Hf3ZrO8 (P-4m2) | PBEsol | ΔH$_f$: -3.52 eV atom⁻¹
Mn2B2Ge (Cmmm) | PET-OMat-S (machine-learned potential) | ΔH$_f$: -0.19 eV atom⁻¹
Ti3Cu4SiGe (P-62m) | PBEsol | ΔH$_f$: -0.43 eV atom⁻¹
Zr6SiP2 (P-62m) | r²SCAN+SOC | ΔH$_f$: -1.05 eV atom⁻¹
rhombohedral Sc$_2$GeCl$_2$ (R$\bar{3}$m, no. 166) | rev-vdW-DF2 | ΔH$_f$: -1.66 eV atom⁻¹
rhombohedral ZrRe$_3$S$_4$Te$_4$ (R3m, no. 160) | r2SCAN | ΔH$_f$: -0.61 eV atom⁻¹
hexagonal GaNi$_2$Y (P6$_3$/mmc, no. 194) | PBEsol | ΔH$_f$: -0.58 eV atom⁻¹
orthorhombic Pb$_2$Nb (Fddd, no. 70) | SevenNet-l3i5 (machine-learned potential) | ΔH$_f$: 0.18 eV atom⁻¹